Calculated properties

formula	space group	case	method	remark	result
ordered AlSb0.125As0.875	F-43m, No. 216	point defect Ge_{As}, ordered-alloy host, Wyckoff position 24g, coordinated by 4 Al atoms (mean bond length 2.47 Å)	HSE06 hybrid DFT	-	nearest-neighbour Ge–Al distance, charge state 0 2.45 Å; Δr(Ge) from the lattice site, q = 0 0.10 Å; nearest-neighbour Ge–Al distance, charge state -1 2.42 Å; Δr(Ge) from the lattice site, q = -1 0.02 Å
amorphous InGaZnO4 network	-	one Kr atom, diffusion bottleneck in a single cell, its center 1.64 Å from the closest atom of the guest-free glass, closest contact d(Kr–Zn) = 2.60 Å	rev-vdW-DF2 on r²SCAN+rVV10 geometries	not checked against measurements; a learned potential made the glass; bonds of the glass change; the gas only turns or shifts at the saddle; one of the path's saddles is unconfirmed, so the barrier may be too low; a lower path may be missing	overall permeation barrier along the optimal minimum-energy path (MEP) through the glass, referenced to the isolated gas species 5.13 eV; bottleneck energy of the easiest diffusion path through the glass, relative to the most stable site 3.83 eV
h-BN	P63/mmc, No. 194	V_{N}–Mg_{B} complex, at the measured lattice, charge +1, spin 1/2, about Cs symmetry, nucleus: B with 3 N at 1.42 to 1.44 Å, 1.42 Å from the atom with the most spin, mean of 2 alike	HSE06 hybrid DFT	in a test radical the isotropic part was over 25% off the all-electron value	isotropic hyperfine parameter a for ¹¹B -11.3 MHz; dipolar hyperfine coupling T of ¹¹B (A∥ = a_iso + 2T) 2.50 MHz
quartz (SiO2)	P3221, No. 154	V_{O}–S_{O} complex, charge +1, spin 1/2, about C1 symmetry, nucleus: O with 2 Si at 1.61 Å, 1.61 Å from the atom with the most spin	HSE06 hybrid DFT	this charge is never the stable one	integrated p spin density inside the atomic PAW sphere 0.035 electrons